First-principles data

| Compound | Symmetry | Theory | Result |
|---|---|---|---|
| Ba<sub>2</sub>CoIr | R3m, #160 | r2SCAN+rVV10 | N(E<sub>F</sub>) with SOC 0.43 per eV per atom |
| PdSiS3 | C2/m | r2SCAN+rVV10 | modulus of rigidity (G) 13.3 GPa; E-modulus 34.5 GPa; Poisson ratio (ν) 0.30; density 3.70 g/cm³; bulk modulus −V(∂P/∂V) 22.5 GPa; universal anisotropy 6.4 |
| C7H12ClCuN5O6 | P-1 | r2SCAN+rVV10 | theoretical smallest direct band-gap energy E<sub>g</sub>,dir 1.71 eV |
| Ba<sub>2</sub>Pt<sub>4</sub>ZnGa<sub>3</sub> | P-4m2, #115 | r²SCAN | Ba-site V<sub>zz</sub> 1.60 ×10²¹ V/m²; η<sub>Q</sub>(Ba) 0.08; absolute value of eQV_zz/h at the barium nucleus 9.14 MHz; highest zero-field quadrupole resonance frequency of the Ba nuclei 4.57 MHz; Zn-site V<sub>zz</sub> 3.07 ×10²¹ V/m²; η<sub>Q</sub>(Zn) 0.00 |